First-principles data

[r²SCAN+rVV10] a free-standing (001) film of 2 cation layers cut from polar orthorhombic (Pca21) Hf0.5Zr0.5O2, polar axis c, Hf and Zr in alternate planes, with 2 H2O taken up on each face per 26 Å² cell (remark: not checked against measurements; includes the effect of the field from its faces' net charge; it may have no barrier to the lower form; only metastable): surface excess energy per unit area relative to the parent crystal and gaseous H2O at 0 K, averaged over both sides = -0.070 J/m², ΔE vs. bulk m-phase (P21/c) and free H2O at 0 K = -18.4 meV per cation, E_rel with respect to the lowest minimum located for this film = 103 meV per cation
[PBEsol on r²SCAN+rVV10 geometries] a free-standing (011) film of 5 cation layers cut from polar orthorhombic (Pca21) ZrO2, polar axis c, bare (remark: not checked against measurements; includes the effect of the field from its faces' net charge; it may have no barrier to the lower form; only metastable): surface excess energy per unit area relative to the parent crystal, averaged over both sides = 1.602 J/m², energy with respect to the bulk monoclinic (P21/c) phase = 809.0 meV per cation
[LDA on r²SCAN+rVV10 geometries] free-standing HfO2 slab (parent phase: polar orthorhombic Pca21, orientation: (100), cation layers: 4), polar axis c, in-plane lattice relaxed, with areas as cut, bare (remark: not checked against measurements; the film left that phase as it relaxed, and what it became depends on the search): surface excess energy per unit area relative to the parent crystal, averaged over both sides = 1.330 J/m², energy with respect to the bulk monoclinic (P21/c) phase = 573.0 meV per cation, absolute value of the vacuum-level discontinuity across the film = 0.00 eV